Calculations on YMgScS<sub>4</sub> [Imma, No. 74] with HSE06 hybrid DFT yield a calculated energy gap of 2.68 eV.
Calculations on BiInP<sub>2</sub>S<sub>6</sub> [R3, No. 146] with G0W0 with spin-orbit coupling yield a calculated energy gap of 2.22 eV.
With r2SCAN meta-GGA, we obtain for OsSn<sub>2</sub> [Cmce, No. 64] a calculated energy gap of 0.00 eV.
Calculations on RbHg2AlTe4 [P3121] with HSE06 hybrid DFT yield a calculated energy gap of 1.80 eV.